DFT results

Task: estimate the DFT (r2SCAN) result for MgCu2Sn [Fm-3m].
Answer: E_form 0.0 eV atom⁻¹